Computed values

Q: What does r²SCAN+rVV10 give for a gain peak (mostly the antisymmetric C-H stretch of CH3 bonded to N) in the infrared difference spectrum (after less before, reacting groups only, field normal to the surface, 20 cm-1 line width) of the step O-H* + Hf(NEtMe)4 → O-Hf(NEtMe)3* + HNEtMe on Si(100)-(2×1) surface made up of H–Si–Si–OH dimers with all OH groups on one side of the row (simulation cell of 1.2 nm²) (remark: not checked against measurements; this method's intensities are noisy on Si and Ge, and weak ones by twofold or more; the product may have lower forms)?
A: The gain in integrated IR intensity per cell, taken as that of one line of matching height is 22 km/mol.

Task: estimate the LAK on r²SCAN geometries result for an In atom (bonded to 6 O; to 5 O without the defect; 3.75 Å from the defect) at interstitial H (charge -1; as H on metal; nearest metals In at 1.8 Å, Ga at 1.9 Å, Ga at 3.2 Å, In at 3.3 Å and Ga at 3.7 Å) in non-crystalline In-Ga oxide of metal composition In:Ga = 1:2 (remark: such values missed their lab check, which had only other elements; a learned potential made the glass; usually not the lowest form at this charge).
Answer: ¹¹⁵In quadrupolar coupling constant C_Q 326 MHz

Q: What does rev-vdW-DF2 give for the loss of one H atom from adsorbed CH2C to the Ni(111) surface, leaving CHC* and H* (remark: this method missed its lab check)?
A: The Ea from the adsorbed reactant is 0.84 eV.

Task: estimate the r2SCAN result for an isolated 0.68 nm thick (110) slab of tetragonal tungsten disilicide (WSi2) [I4/mmm, no. 139] (3-atomic-layer-thick film) (remark: this method missed its lab check on elements' work functions).
Answer: electron work function 4.30 eV

Q: What does r²SCAN+rVV10//rev-vdW-DF2 give for the reaction RuF5* + B* → RuF4* + BF* on Ru(0001) (remark: the same calculation in rev-vdW-DF2 missed its lab check; further bonds break past the saddle)?
A: The activation energy relative to the separately adsorbed reactants is 0.79 eV.

Q: What does r²SCAN with semicore states give for an O atom (bonded to 4 In at 2.13 to 2.43 Å) in amorphous InGaZnO4 of low density (5.53 g/cm³) (defect-free, quenched sample 3) (remark: such values missed their lab check; a learned potential made the glass)?
A: The C_Q(¹⁷O) is 3.34 MHz.

Task: estimate the transition-state theory on r²SCAN+rVV10 result for the reaction O-[C3H9Si]* + Hf(MeCp)2Me2 → O-Hf(MeCp)2Me* + [C3H9Si]Me (Hf(MeCp)2Me2 = dimethylbis(methylcyclopentadienyl)hafnium) at a full inhibitor layer of (dimethylamino)trimethylsilane (bound by SiMe3(NMe2) + H* → SiC3H9* + C2H7N; 2.5 per nm²) on amorphous HfO2 with 6.7 OH per nm² (1.19 nm² cell, gas at 10 Pa) (remark: not checked against measurements; from a constrained structure, not a true saddle; one patch of a glass that a learned potential made; the final products' energy is unknown; with estimated vibrations).
Answer: log10 of the net rate per site in s⁻¹ at 150 °C, for this reaction in the absence of competing ones -39.8, log10 of the net rate per site in s⁻¹ at 250 °C, for this reaction in the absence of competing ones -32.8 and log10 of the net rate per site in s⁻¹ at 350 °C, for this reaction in the absence of competing ones -28.1

Task: estimate the RPBE//rev-vdW-DF2 result for AlH(N(CH3)3) adsorption on Al/Sc-terminated Al3Sc(111) (remark: the same calculation in rev-vdW-DF2 missed its lab check).
Answer: E_form using solid Al and CH4, NH3 and H2 gases as references 2.86 eV